Ru (P6$_{3}$/mmc), Mn solute–vacancy exchange jump into a neighboring Ru site, jump distance 2.64 Å, fractional displacement (0.33, 0.67, 0.5) by RPBE (remark: not checked against measurements) → migration barrier 1.18 eV
β-ZrF4(100), reaction ZrI* + F* + SiI4(g) → ZrI2* + SiFI3(g) at a top Zr atom (originally bonded to 6 F), 1.54 nm² cell by r2SCAN+rVV10 (remark: not checked against measurements) → reaction energy for uptake of the ligand -0.18 eV
non-crystalline TiO$_{2}$ with 4.1 surface OH groups per square nanometer, reaction OH* + BuSH → SBu* + H2O (BuSH = butanethiol), in-plane cell area 1.46 nm² by r2SCAN+rVV10 (remark: this method missed its lab check on barriers; one patch of a glass that a learned potential made) → E$_{a}$ from the adsorbed state 0.31 eV, TS energy relative to separated reactants -0.81 eV
amorphous In-Ga-Zn oxide (In:Ga:Zn = 2:1:2), O atom (neighbours Ga at 1.83 Å (which has 3 O), In at 2.22 Å (5 O), In at 2.37 Å (6 O), In at 2.46 Å (6 O); 3.32 Å from the defect) at an O vacancy (charge +1; the missing O was bonded to 1 In and 2 Ga; nearest metals Ga at 1.7 Å, Ga at 1.9 Å, In at 2.6 Å, Ga at 3.1 Å and Zn at 3.4 Å) by HSE06 on r2SCAN geometries (remark: not checked against measurements; a learned potential made the glass; this form is never the stable one in HSE06) → ¹⁷O a$_{iso}$ -39.4 MHz, smallest-magnitude principal value of the ¹⁷O hyperfine tensor -27.0 MHz, principal ¹⁷O hyperfine coupling constant of intermediate magnitude -27.1 MHz, oxygen-17 principal hyperfine parameter A of largest magnitude -64.0 MHz
amorphous mixed oxide of indium, gallium and zinc in the atomic proportions 5:1:6, Zn atom (neighbours O at 1.90, 1.93 and 1.96 Å; nearest metal Zn at 2.97 Å; 1.92 Å from the defect) with the most spin in its sphere at an O vacancy (charge +1; the missing O was bonded to 4 Zn; nearest metals Zn at 1.8 Å, Zn at 1.8 Å, Zn at 1.9 Å, Zn at 2.1 Å and Ga at 3.4 Å) by r2SCAN (remark: a learned potential made the glass; it may ionize in a larger cell; this form is never the stable one in HSE06) → s-projected atomic spin population (PAW sphere) 0.032 electrons, α minus β p-electron population in the atom's PAW sphere 0.038 electrons, net spin of d character in the atom's projector augmented-wave sphere 0.012 electrons
melt-quenched amorphous InGaZnO$_{4}$ (quench rate 270 K/ps), Zn atom (bonded to 4 O at 1.91 to 2.11 Å), no defects, quench #4 by LAK on r2SCAN geometries (remark: such values missed their lab check; a learned potential made the glass) → ⁶⁷Zn NMR quadrupolar coupling parameter C_Q -25.7 MHz
Ge (Fd-3m) with Tl on 0.781% of the Ge sites (3.4×10²⁰ cm⁻³), periodic array of neutral dopants, at the undoped r2SCAN lattice, no spin-orbit coupling, conduction band edge taken at L by r2SCAN (remark: the same calculation in HSE06 missed its lab check; the band edge that is followed isn't the host's outermost in this method) → calculated bandgap shift of the undoped host with the same number of holes and a uniform compensating background 0.004 eV
W-terminated WC-type WC(0001) / hcp Ru(0001) junction, bottom layer named first, 13:16 surface-cell coincidence, residual strain ≤ 1.5%, close-packed rows at 14° to those of the preceding crystal by r2SCAN (remark: an idealized interface) → area-normalized net Bader charge of the bottom WC slab 3.6 e/nm², Q$_{Bader}$/A of the upper Ru -3.6 e/nm²
diamond cubic Si (Fd-3m), Pd on Si's site next to interstitial H, charge +1, Cs symmetry, local vibrational mode: the 2nd highest of 2, mainly a stretch of Si-H by r2SCAN (remark: less sure, as it changed much in a smaller cell) → harmonic frequency 1351 1/cm, harmonic frequency with the defect's H replaced by D 975 1/cm, ω$_{harm}$ (²⁸Si → ³⁰Si at one Si 1.63 Å from defect H) 1349 1/cm
SiCl$_{2}$ adsorbate on a fluorinated α-Al$_{2}$O$_{3}$(0001) slab, 15.3 bridging F atoms/nm², molecularly adsorbed at 0.73 per nm² by r2SCAN+rVV10 (remark: not checked against measurements) → adsorbate binding energy E$_{b}$ (more negative = stronger binding) -0.29 eV
clean (001)-oriented slab of monoclinic HfO$_{2}$, etch step *OH + *OH → *O + H2O(g) (H2O forming from OH and a neighbouring OH; once the site has reacted with 2 HF), 1.06 nm² slab cell by r2SCAN+rVV10 (remark: the surface is metastable, as it has a lower form) → atomic charge of the reacting H atom at the transition state from Bader analysis 0.66 e
gaseous IrO4, name: iridium tetroxide by ωB97M-V//ωB97X-D3(BJ) (remark: not checked against measurements; unsure, as CCSD(T) disagrees) → adiabatic ionization potential 10.36 eV, EA (vertical) 3.41 eV, EA (adiabatic) 3.67 eV, VDE (anion) 3.96 eV
W(110) (clean surface), reaction TaCl5 → TaCl4* + Cl* at a full inhibitor layer of butanethiol (bound by BuSH → C4H9* + S* + ½ H2; 2.7 per nm²), less one molecule per cell,, in-plane cell area 1.48 nm² by r2SCAN+rVV10 (remark: an unconfirmed saddle; the inhibitors move aside, over an unknown barrier) → atoms-in-molecules (AIM) charge of the reacting Ta atom at the transition state 1.55 e, atoms-in-molecules (AIM) charge of the reacting Cl atom at the transition state -0.61 e
oxidative addition Co(CH$_{2}$CHCH$_{2}$)(CO)$_{2}$(g) + NH$_{3}$(g) → CoH(CH$_{2}$CHCH$_{2}$)(NH$_{2}$)(CO)$_{2}$(g) by CCSD(T)//ωB97X-D3(BJ) (remark: the same calculation in ωB97M-V missed its lab check on transition metals' reaction enthalpies; a large T1 diagnostic; a species has a lower, rearranged form) → ΔH$_{r}$(T = 298 K) 103.0 kJ mol⁻¹
alpha-cristobalite SiO$_{2}$ (101) surface, single silanol coverage 4.9 /nm², reaction O-SiMe3* + ZnEt2 → O-ZnEt* + SiMe3Et (inhibitor's displacement; following O-H* + SiMe3(NMe2) → O-SiMe3* + HNMe2; the grafted Si is bonded to one O of the surface), in-plane supercell area 1.63 nm² by r2SCAN+rVV10 → Zn–O distance for the bond formed in the reaction, in the product 1.80 Å
wurtzite Al$_{0.75}$Sc$_{0.25}$N:Zn (18.8% of cation sites) with compensating N vacancies (6.25% of N sites), no applied stress, one quasirandom Al$_{27}$Sc$_{12}$Zn$_{9}$N$_{45}$ supercell, single-domain homogeneous reversal by way of the h-BN-type structure by r2SCAN (remark: the same calculation in r2SCAN+rVV10 missed its lab check; real films switch at far lower fields) → E$_{c}$,int from the path's maximum slope, forward direction 14.6 MV/cm, backward intrinsic coercive field (maximum-slope estimate from the switching path) 15.9 MV/cm
gaseous SbEt3⁺, doublet, cation of: triethylantimony by ωB97X-D3(BJ) → zero-point vibrational energy 5.372 eV
the gas-phase abstraction Ru(cymene)(tmm) + H → Ru(cyclo[C(CH(CH3)2)CHCHC(CH2)CHCH])(tmm) + H2, cymene: p-cymene, tmm: trimethylenemethane by ωB97M-V//ωB97X-D3(BJ) (remark: this method missed its lab check on activation energies) → activation enthalpy at 298 K relative to the separated reactants on the doublet surface 27.2 kJ mol⁻¹
amorphous InGaO_x (In/Ga = 3/1), O atom (bonded to 4 In; 3.60 Å from the defect) at an O vacancy (charge +2; the missing O was bonded to 3 In; nearest metals In at 2.3 Å, In at 2.5 Å, In at 2.6 Å, In at 2.6 Å and Ga at 3.5 Å) by LAK on r2SCAN geometries (remark: such values missed their lab check; a learned potential made the glass; the sign means little, as η is near 1) → ¹⁷O QCC (C_Q) -3.09 MHz
aqueous Si(GeH3)2(OH)-H, before any attack on the bond shown by the dash by B3LYP-D4/C-PCM → internuclear distance of the scissile Si–H bond to the leaving group 1.485 Å
tetragonal (P42/nmc) HfO2 with Gd on 3.12% of the cation sites, Sc on 3.12% of the cation sites and compensating vacancies on 1.56% of the O sites, stress-free, one quasi-random Hf30GdScO63 cell by r2SCAN (remark: not checked against measurements; the tetragonal cell is distorted, and is tetragonal only on average) → direction-averaged optical permittivity 4.64
Ru segregated to the Σ3(110) twist grain boundary of bcc Mo, solute coverage of one atom per 0.84 nm² by r2SCAN (remark: this method missed its lab check) → solute binding energy at the most stable site relative to a substitutional site in bulk Mo, negative if bound -0.42 eV
bare CoSi2(111), ending in a Si-Co-Si trilayer, S atom (bonded to 2 O, and to Co of the surface) of intact adsorbed SO2, coverage 0.91 per nm² by r2SCAN ΔSCF on r2SCAN+rVV10 geometries (remark: its lab check passed, but had no case like this) → S 2p3/2 binding energy (referenced to the Fermi level, calibrated to one measured line) 164.94 eV
gas-phase dissociative electron attachment e⁻ + SiMe3(OMe) → SiMe2(OMe)⁻ + CH3 by ωB97M-V//ωB97X-D3(BJ) (remark: not checked against measurements) → thermochemical threshold E$_{th}$(0 K) 3.03 eV